crystal; space group; case; method; remark; result; experimental value
scandium trifluoride; Pm3̄m; -; BLYP; doubtful; me* 1.67 m_e; -
bismuth-IV; Cmce; shear strain of +3.6% between the [010] and [100] directions; rVV10; doubtful: the k-mesh, or the interpolation on it, may be too coarse; density of states within about 0.2 eV of the Fermi energy 0.553 states/eV per atom; -
Mo₃Se₅S; -; 2D form, biaxial strain ε∥ = +0.75%; HSE06; doubtful; electron affinity χ 4.09 eV; -
Ge₃Si₂C; Cm; shear strain of +4.5% between the [001] and [010] directions; PBEsol; -; "mean nearest-neighbour distance 2.116 angstrom; d_min(C–first shell) 1.886 angstrom; distance from C to its farthest first-shell neighbor 2.127 angstrom"; -
cobalt nickel iodide (CoNiI₄); C2/m; +1% isotropic strain within the (100) plane; rev-vdW-DF2; -; "distance from Co to its farthest first-shell neighbor 2.683 angstrom; strain along the (100) plane normal -0.557 %"; -
TaCu2Al; P4mm; -; r²SCAN; -; atomic volume 13.8 A^3/atom; -
ruthenium cobalt iridium silicide (RuCoIrSi₆); Imm2; -; r²SCAN; -; density of states within about 0.2 eV of the Fermi energy 0.288 states/eV per atom; -
ordered In₀.₅Ga₀.₅Se₀.₂₅Te₀.₇₅; Fmm2; -; PBE; -; distance from Te to its farthest first-shell neighbor 2.687 angstrom; -
vacancy-ordered double perovskite rubidium hexabromostannate; -; -; PBEsol; -; atomic volume 33.3 A^3/atom; -
CuAu-ordered GaP₀.₅As₀.₅; P4̄m2; -; GW (G₀W₀@PBE); -; calculated Eg 1.65 eV; GaP0.5As0.5 (alloy, F-43m): band gap = 2.05 eV
BaAg2TiSe4; I222; +2% biaxial strain in the (001) plane, other dimensions held; PET-MAD-S 1.6 (machine-learned potential); -; "E_strain 5.712 meV atom⁻¹; avg. in-plane stress (+ = tension) 1.603 GPa"; -
tantalum niobium vanadium nitride (TaNb₄VN₆); P6̄; uniaxial strain ∥ [11̄00]: -1%; CHGNet 0.3.0 (machine-learned potential); -; atomic volume 11.3 A^3/atom; -